Computed values

## hexagonal Sn2Se (P6_3/mmc)
PET-MAD-S 1.6 (machine-learned potential) results
GH: 11.51 GPa
isotropic Young's modulus in the Voigt–Reuss–Hill (VRH) scheme: 31.86 GPa
elastic tensor component C11: 58.69 GPa
elastic tensor component C12: 38.30 GPa
elastic tensor component C13: 37.62 GPa
elastic tensor component C33: 68.52 GPa

## orthorhombic Hf3Pt (Cmcm)
PET-OMat-S (machine-learned potential) results
GH: 33.43 GPa
isotropic Young's modulus in the Voigt–Reuss–Hill (VRH) scheme: 92.16 GPa
Poisson's ratio from the Hill-averaged bulk and shear moduli: 0.379
longitudinal wave velocity of the polycrystalline aggregate: 3.418 km s⁻¹
transverse elastic wave velocity in the polycrystal: 1.511 km s⁻¹
θD from elastic constants: 184.9 K

## triclinic MoFe3B4 (P-1)
MACE-MPA-0 (machine-learned potential) results
GH: 129.6 GPa
isotropic Young's modulus in the Voigt–Reuss–Hill (VRH) scheme: 330.3 GPa
ω_max(Γ) of the simulation cell: 827.3 1/cm
total energy with respect to the Pm-ordered phase: 14.73 meV per atom
Poisson's ratio from the Hill-averaged bulk and shear moduli: 0.275
longitudinal wave velocity of the polycrystalline aggregate: 7.491 km s⁻¹

## rhombohedral SnSi5 (R32), same cell size and shape as GeSi5
PET-OMat-S (machine-learned potential) results
GH: 45.86 GPa
isotropic Young's modulus in the Voigt–Reuss–Hill (VRH) scheme: 118.9 GPa
elastic tensor component C11: 160.0 GPa
elastic tensor component C12: 73.98 GPa
elastic tensor component C13: 53.58 GPa
elastic tensor component C33: 194.3 GPa

## tetragonal Ti2NbAl (P4/mmm)
MACE-MPA-0 (machine-learned potential) results
GH: 46.64 GPa
isotropic Young's modulus in the Voigt–Reuss–Hill (VRH) scheme: 124.2 GPa
elastic tensor component C11: 148.9 GPa
elastic tensor component C12: 124.3 GPa
elastic tensor component C13: 85.01 GPa
elastic tensor component C33: 216.3 GPa

## orthorhombic CaMg2Pt (Cmcm)
SevenNet-l3i5 (machine-learned potential) results
GH: 16.14 GPa
isotropic Young's modulus in the Voigt–Reuss–Hill (VRH) scheme: 43.10 GPa
Poisson's ratio from the Hill-averaged bulk and shear moduli: 0.335
longitudinal wave velocity of the polycrystalline aggregate: 3.566 km s⁻¹
transverse elastic wave velocity in the polycrystal: 1.775 km s⁻¹
θD from elastic constants: 208.5 K

## Ca5Pt4 (C2/m)
SevenNet-0 (machine-learned potential) results
GH: 16.25 GPa
isotropic Young's modulus in the Voigt–Reuss–Hill (VRH) scheme: 44.60 GPa
Poisson's ratio from the Hill-averaged bulk and shear moduli: 0.372
longitudinal wave velocity of the polycrystalline aggregate: 3.280 km s⁻¹
transverse elastic wave velocity in the polycrystal: 1.479 km s⁻¹
θD from elastic constants: 171.3 K

## rhombohedral cadmium metasilicate (R-3)
WC results
GH: 71.67 GPa
isotropic Young's modulus in the Voigt–Reuss–Hill (VRH) scheme: 190.4 GPa
elastic tensor component C11: 364.3 GPa
elastic tensor component C12: 147.8 GPa
elastic tensor component C13: 100.7 GPa

## tetragonal TiZnCd2 (P4/mmm), same cell size and shape as TiZnIn2
PBEsol results
remark: doubtful: differences from other cells or methods may come from unequal k-meshes, smearings or other settings
GH: 32.33 GPa
isotropic Young's modulus in the Voigt–Reuss–Hill (VRH) scheme: 85.51 GPa
elastic tensor component C11: 105.5 GPa
elastic tensor component C12: 56.57 GPa
elastic tensor component C13: 75.34 GPa
elastic tensor component C33: 99.17 GPa

## tetragonal Ag8Ge (I4/mmm)
PET-MAD-S 1.6 (machine-learned potential) results
GH: 22.75 GPa
isotropic Young's modulus in the Voigt–Reuss–Hill (VRH) scheme: 62.79 GPa
elastic tensor component C11: 123.5 GPa
elastic tensor component C12: 57.02 GPa
elastic tensor component C13: 79.56 GPa
elastic tensor component C33: 106.7 GPa

## LaGa2Sb (P4/mmm)
SevenNet-l3i5 (machine-learned potential) results
GH: 19.44 GPa
isotropic Young's modulus in the Voigt–Reuss–Hill (VRH) scheme: 52.10 GPa
elastic tensor component C11: 75.02 GPa
elastic tensor component C12: 48.90 GPa
elastic tensor component C13: 42.47 GPa
elastic tensor component C33: 71.87 GPa

## orthorhombic Ag2ZnGeS2Se2 (Fmm2)
MACE-MPA-0+D3(BJ) (machine-learned potential) results
GH: 12.78 GPa
isotropic Young's modulus in the Voigt–Reuss–Hill (VRH) scheme: 35.69 GPa
Poisson's ratio from the Hill-averaged bulk and shear moduli: 0.396
longitudinal wave velocity of the polycrystalline aggregate: 3.771 km s⁻¹
transverse elastic wave velocity in the polycrystal: 1.565 km s⁻¹
θD from elastic constants: 185.6 K

## MgInCoCl6 (P312)
MACE-MPA-0 (machine-learned potential) results
GH: 10.86 GPa
isotropic Young's modulus in the Voigt–Reuss–Hill (VRH) scheme: 27.12 GPa
elastic tensor component C11: 45.82 GPa
elastic tensor component C12: 17.19 GPa
elastic tensor component C13: 6.85 GPa
elastic tensor component C33: 22.48 GPa

## cubic carbon diselenide (Pa-3)
rev-vdW-DF2 results
GH: 18.91 GPa
isotropic Young's modulus in the Voigt–Reuss–Hill (VRH) scheme: 50.79 GPa
total energy with respect to the R-3c structure: 745.6 meV per atom
Poisson's ratio from the Hill-averaged bulk and shear moduli: 0.343
longitudinal wave velocity of the polycrystalline aggregate: 3.781 km s⁻¹
transverse elastic wave velocity in the polycrystal: 1.849 km s⁻¹

## orthorhombic CsMg2Cu2As3 (Pmmm)
SevenNet-l3i5 (machine-learned potential) results
GH: 10.04 GPa
isotropic Young's modulus in the Voigt–Reuss–Hill (VRH) scheme: 27.14 GPa
Poisson's ratio from the Hill-averaged bulk and shear moduli: 0.352
longitudinal wave velocity of the polycrystalline aggregate: 3.081 km s⁻¹
transverse elastic wave velocity in the polycrystal: 1.473 km s⁻¹
θD from elastic constants: 171.1 K

## cubic strontium hexaboride (Pm-3m)
optB88-vdW results
GH: 112.1 GPa
isotropic Young's modulus in the Voigt–Reuss–Hill (VRH) scheme: 268.6 GPa
elastic tensor component C11: 413.5 GPa
elastic tensor component C12: 15.31 GPa
elastic tensor component C44: 74.83 GPa
Poisson's ratio from the Hill-averaged bulk and shear moduli: 0.198

## Ba2TcS4 (I4/mmm)
SevenNet-l3i5 (machine-learned potential) results
GH: 23.71 GPa
isotropic Young's modulus in the Voigt–Reuss–Hill (VRH) scheme: 62.00 GPa
elastic tensor component C11: 88.28 GPa
elastic tensor component C12: 43.48 GPa
elastic tensor component C13: 31.12 GPa
elastic tensor component C33: 95.08 GPa

## tetragonal Cs4KCuO2Te (P4/mmm)
r²SCAN results
GH: 7.36 GPa
isotropic Young's modulus in the Voigt–Reuss–Hill (VRH) scheme: 19.68 GPa
elastic tensor component C11: 35.63 GPa
elastic tensor component C12: 8.46 GPa
elastic tensor component C13: 13.64 GPa

## K2AgAuSe2 (P-6m2)
PBEsol results
GH: 16.45 GPa
isotropic Young's modulus in the Voigt–Reuss–Hill (VRH) scheme: 42.64 GPa
elastic tensor component C11: 91.11 GPa
elastic tensor component C12: 56.13 GPa
elastic tensor component C13: 12.67 GPa
elastic tensor component C33: 32.50 GPa

## monoclinic Sc4AsTeSeS (P2/m)
PET-OMAD-S (machine-learned potential) results
GH: 52.10 GPa
isotropic Young's modulus in the Voigt–Reuss–Hill (VRH) scheme: 130.0 GPa
Poisson's ratio from the Hill-averaged bulk and shear moduli: 0.247
longitudinal wave velocity of the polycrystalline aggregate: 5.529 km s⁻¹
transverse elastic wave velocity in the polycrystal: 3.203 km s⁻¹
θD from elastic constants: 388.8 K

## Ba4AsTe2I (I4/mmm)
PET-MAD-S 1.6 (machine-learned potential) results
GH: 16.47 GPa
isotropic Young's modulus in the Voigt–Reuss–Hill (VRH) scheme: 41.34 GPa
elastic tensor component C11: 70.12 GPa
elastic tensor component C12: 9.03 GPa
elastic tensor component C13: 9.42 GPa
elastic tensor component C33: 57.66 GPa

## Be2HgZnSeTe3 (Pmm2)
PBEsol results
GH: 27.07 GPa
isotropic Young's modulus in the Voigt–Reuss–Hill (VRH) scheme: 69.86 GPa
Poisson's ratio from the Hill-averaged bulk and shear moduli: 0.290
longitudinal wave velocity of the polycrystalline aggregate: 3.846 km s⁻¹
transverse elastic wave velocity in the polycrystal: 2.090 km s⁻¹

## cubic Cr3Co (Pm-3n)
MEAM (force field) results
GH: 143.3 GPa
isotropic Young's modulus in the Voigt–Reuss–Hill (VRH) scheme: 343.7 GPa
elastic tensor component C11: 402.6 GPa
elastic tensor component C12: 84.26 GPa
elastic tensor component C44: 133.6 GPa
Poisson's ratio from the Hill-averaged bulk and shear moduli: 0.199

## trigonal Sc2TiO3 (P-3m1)
MACE-MPA-0 (machine-learned potential) results
GH: 80.07 GPa
isotropic Young's modulus in the Voigt–Reuss–Hill (VRH) scheme: 211.7 GPa
elastic tensor component C11: 291.6 GPa
elastic tensor component C12: 145.3 GPa
elastic tensor component C13: 145.9 GPa
elastic tensor component C33: 332.2 GPa

## Ca2Pd3As (R-3m)
PET-OMat-S (machine-learned potential) results
GH: 23.35 GPa
isotropic Young's modulus in the Voigt–Reuss–Hill (VRH) scheme: 63.96 GPa
elastic tensor component C11: 122.2 GPa
elastic tensor component C12: 51.18 GPa
elastic tensor component C13: 68.74 GPa
elastic tensor component C33: 115.2 GPa

## orthorhombic Au2Cu2SnBi (Cmmm)
PET-OMat-S (machine-learned potential) results
GH: 23.25 GPa
isotropic Young's modulus in the Voigt–Reuss–Hill (VRH) scheme: 64.15 GPa
ω_max(Γ) of the simulation cell: 185.3 1/cm
total energy with respect to the I4mm-ordered phase: -10.02 meV per atom
Poisson's ratio from the Hill-averaged bulk and shear moduli: 0.379
longitudinal wave velocity of the polycrystalline aggregate: 3.165 km s⁻¹

## Rb2Ge3Te5 (C2/m)
r²SCAN results
GH: 8.29 GPa
isotropic Young's modulus in the Voigt–Reuss–Hill (VRH) scheme: 21.73 GPa
Poisson's ratio from the Hill-averaged bulk and shear moduli: 0.311
longitudinal wave velocity of the polycrystalline aggregate: 2.543 km s⁻¹
transverse elastic wave velocity in the polycrystal: 1.332 km s⁻¹
θD from elastic constants: 133.7 K

## monoclinic Ra2SrAl2As4 (C2/m)
PET-MAD-S 1.6 (machine-learned potential) results
GH: 20.48 GPa
isotropic Young's modulus in the Voigt–Reuss–Hill (VRH) scheme: 51.80 GPa
Poisson's ratio from the Hill-averaged bulk and shear moduli: 0.265
longitudinal wave velocity of the polycrystalline aggregate: 3.412 km s⁻¹
transverse elastic wave velocity in the polycrystal: 1.930 km s⁻¹
θD from elastic constants: 205.7 K

## cubic Cs2SeI6 (Fm-3m)
N12 results
GH: 4.38 GPa
isotropic Young's modulus in the Voigt–Reuss–Hill (VRH) scheme: 10.95 GPa
elastic tensor component C11: 11.66 GPa
elastic tensor component C12: 5.13 GPa
elastic tensor component C44: 5.32 GPa

## rhombohedral InAgS (R-3m)
PET-OMat-S (machine-learned potential) results
GH: 8.75 GPa
isotropic Young's modulus in the Voigt–Reuss–Hill (VRH) scheme: 24.08 GPa
elastic tensor component C11: 38.01 GPa
elastic tensor component C12: 28.89 GPa
elastic tensor component C13: 17.82 GPa
elastic tensor component C33: 98.20 GPa

## orthorhombic VMoRh10 (Imm2)
SevenNet-0 (machine-learned potential) results
GH: 55.17 GPa
isotropic Young's modulus in the Voigt–Reuss–Hill (VRH) scheme: 154.2 GPa
Poisson's ratio from the Hill-averaged bulk and shear moduli: 0.397
longitudinal wave velocity of the polycrystalline aggregate: 5.322 km s⁻¹
transverse elastic wave velocity in the polycrystal: 2.197 km s⁻¹
θD from elastic constants: 305.4 K

## rhombohedral BiAlF6 (R-3)
SevenNet-0 (machine-learned potential) results
GH: 19.61 GPa
isotropic Young's modulus in the Voigt–Reuss–Hill (VRH) scheme: 44.39 GPa
elastic tensor component C11: 43.14 GPa
elastic tensor component C12: -6.77 GPa
elastic tensor component C13: 18.00 GPa
elastic tensor component C33: 53.34 GPa